First-principles data

When monoclinic AsCaP in Pm is calculated with MACE-MPA-0 (machine-learned potential), the average volume per atom is 21.7 Å³/atom.

When the (010) surface plane of orthorhombic BaVS3 (barium vanadium sulfide) in Cmc2_1 (film 5.7 angstroms in thickness) is calculated with DFT (PBEsol), the density of states within about 0.2 eV of the Fermi energy is 0.693 states/eV per atom, the spin polarization near the Fermi level is 81.10 % and the largest on-site spin moment is 0.488 μ_B.

When the (110) surface plane of cubic V2MoCr intermetallic in Fm-3m (film 6.3 angstroms in thickness) is calculated with MS0, the density of states within about 0.2 eV of the Fermi energy is 1.242 states/eV per atom.

We ran HSEsol on the (010) surface plane of orthorhombic La2InGe (lanthanum indium germanide) in Amm2 (film 4.6 angstroms in thickness) and found that its theoretical band gap is 0.00 eV.

When a neutral vacant N site (3-fold site) in orthorhombic SrN6 (strontium nitride) in Fddd (56-atom supercell, N-rich conditions) is calculated with DFT (PBEsol) (remark: doubtful), the formation energy E_f is 0.92 eV.

We ran hybrid DFT (HSE06) on a (100) surface slab of Ta2NbAl2 intermetallic (≈14-Å-thick layer, indices in the ordered crystal's lattice basis) and found that its theoretical band gap is 0.00 eV.

When S on the Te site in cubic SnTe (12.5% S-doped) is calculated with r²SCANh (remark: doubtful: the cells may differ in a second way, such as a distortion that only some of them made, so their differences needn't come from the stated change), the theoretical HOMO-LUMO energy gap ΔEHL is 0.352 eV.

We ran DFT (r2SCAN) on Pb on the Ag site in hexagonal Ba2SrAg6 intermetallic in P6/mmm (5.56% Pb-doped) and found that its density of states within about 0.4 eV of the Fermi energy is 0.424 states/eV per atom.

We ran DFT (r2SCAN) on the (10-10) surface plane of trigonal NbW2 intermetallic in P-3m1 (film 3.9 angstroms in thickness) and found that its mean nearest-neighbor separation is 2.497 Å, its slab thickness between the outermost nuclei is 2.280 Å and its separation of the closest pair of atoms is 2.368 Å.

When Ge on the Te site in 1T-PtTe2 (1 in every 18 substituted) is calculated with DFT (r2SCAN), the substitution energy is 0.39 eV.

When rhombohedral Rb2KCu3As2 (rubidium potassium copper arsenide) in R-3m is calculated with DFT (PBEsol), the bulk elastic modulus is 25 GPa.

When the (100) surface plane of orthorhombic ordered InP0.25As0.75 in Pmn2_1 (film 6.4 angstroms in thickness) is calculated with r²SCAN+D3(BJ)-ATM+SOC (remark: doubtful: it includes the strain energy of another functional's geometry), the γ_surf is 0.76 J m⁻².

We ran DFT (PBEsol) on orthorhombic Mg2AgAuO4 (magnesium silver gold oxide) in Cmmm and found that its average volume per atom is 11.8 Å³/atom.

When triclinic CGe4Si2Sn in P1 is calculated with DFT (r2SCAN), the ρ is 4.989 g cm⁻³, the mean nearest-neighbor separation is 2.159 Å, the unit-cell parameter a is 5.446 Å, the cell parameter along the b axis is 5.448 Å, the c is 6.547 Å and the mean Ge–neighbor distance (4 nearest neighbors) is 2.445 Å.

We ran DFT (r2SCAN) on orthorhombic SrLa5In6 intermetallic in Immm and found that its average volume per atom is 31.3 Å³/atom.

When Ge on the C site (4-fold site) in C2Ca-III (1 in every 48 substituted) is calculated with hybrid DFT (HSE06), the unit-cell parameter a is 7.262 Å, the cell parameter along the b axis is 3.845 Å, the c is 7.415 Å, the d_avg (doped site to nearest atom) is 1.734 Å and the change in average atomic volume is 1.364 %.